First-principles data

With HSE06, we obtain for Sc2CaSnO6 (R3, no. 146) a theoretical energy band gap of 5.3 eV.

With r2SCAN+SOC, we obtain for K2AuBr2Cl2 (Cmmm) (remark: doubtful: a missing or small moment may come from starting with too little spin, or none) a theoretical energy band gap of 0.0 eV.

Calculations on CuBiZrS4 (Imma, no. 74) with DSH yield a theoretical energy band gap of 1.0 eV.

Calculations on PtPbSe (Pca21, no. 29) (on the lattice of PtSnSe) with LDA yield a theoretical energy band gap of 0.0 eV.

With HSE06, we obtain for Sr2Sc2O5 (P4/mmm, no. 123) a theoretical energy band gap of 3.5 eV.

With HSEsol, we obtain for SiS2 (P42/mnm, no. 136) a theoretical energy band gap of 0.8 eV.

Calculations on Au3Ag2 (C2/m, no. 12) (-2.4% biaxial strain in the (001) plane) with HSE06 yield a theoretical energy band gap of 0.0 eV.

With HSE12s, we obtain for LiZn3 (P63/mmc, no. 194) a theoretical energy band gap of 0.0 eV.

With HSE06, we obtain for SrLa2Hg3 (P4/mmm, no. 123) (+3% shear strain between [100] and [001]) a theoretical energy band gap of 0.0 eV.

Calculations on FePt2Ni2 (C2/m, no. 12) with r²SCAN yield a theoretical energy band gap of 0.0 eV.

With DD-r2SCANH, we obtain for ordered Mo0.75W0.25O3 (Cm, no. 8) a theoretical energy band gap of 2.9 eV.

Calculations on LaFBr2 (P63/mmc, no. 194) with CAM-B3LYP yield a theoretical energy band gap of 8.1 eV.

Calculations on Ga2NP (P3m1, no. 156) (+2.4% biaxial strain in the (10-10) plane, other dimensions held) with PBEsol yield a theoretical energy band gap of 0.0 eV.

With GFN1-xTB (tight binding), we obtain for ordered Ge0.25Si0.75 (Cc, no. 9) a theoretical energy band gap of 0.0 eV.

Calculations on Mg2H2O3 (P-3m1) (-3% uniaxial strain along [11-20], other dimensions held) with N12 yield a theoretical energy band gap of 4.3 eV.

With WC, we obtain for YTaN2 (P63/mmc, no. 194) (on the lattice of ScTaN2) a theoretical energy band gap of 0.0 eV.

With HSE06, we obtain for ZrGeSb (P4/nmm, no. 129) (+1% uniaxial strain along [001]) a theoretical energy band gap of 0.0 eV.

Calculations on AuTaO3 (R-3c, no. 167) with DD-RSH-CAM yield a theoretical energy band gap of 2.6 eV.

With v2-sregTM, we obtain for Ag5Al (P4/mmm, no. 123) (-1.5% uniaxial strain along [100]) a theoretical energy band gap of 0.0 eV.

With LDA, we obtain for Al3PAs2 (P3m1) (on the lattice of Al3PSb2) a theoretical energy band gap of 0.8 eV.

With mTASK, we obtain for Sn2CrMoS8 (P3m1) (remark: not the ground state) a theoretical energy band gap of 0.0 eV.

Calculations on Sc2SbSe (R3m) with HISS yield a theoretical energy band gap of 0.0 eV.

Calculations on ordered In0.5Ga0.5S (C2/c, no. 15) with WC yield a theoretical energy band gap of 0.3 eV.

Calculations on PbSe (P4/nmm, no. 129) with HSE06 yield a theoretical energy band gap of 0.7 eV. As measured, PbSe (cubic, Fm-3m) has a band gap of 0.27 eV (300 K).

Calculations on SO2 (P212121, no. 19) (at 4 GPa) with B3LYP yield a theoretical energy band gap of 4.0 eV.

With r²SCAN, we obtain for MgAs2P2 (P21/c, no. 14) a theoretical energy band gap of 0.4 eV.

With PBEsol, we obtain for Li5TlO4 (P2/m, no. 10) a theoretical energy band gap of 1.8 eV.

Calculations on HfZrCSe (P-6m2, no. 187) (on the lattice of HfZrCS) with PBEsol yield a theoretical energy band gap of 0.0 eV.

With r2SCAN+SOC, we obtain for Cs2AgAs (Cmcm) a theoretical energy band gap of 1.3 eV.

With r²SCAN, we obtain for CaGa2O4 (Fd-3m, no. 227) a theoretical energy band gap of 3.5 eV.

Calculations on GaNbO4 (I-4, no. 82) (+1% uniaxial strain along [110]) with PBEsol+DMFT yield a theoretical energy band gap of 6.4 eV.

Calculations on ordered In0.5Al0.25Ga0.25As0.5Sb0.5 (Pm, no. 6) (on the lattice of In2AlGaP2Sb2) with HSE06 yield a theoretical energy band gap of 0.7 eV.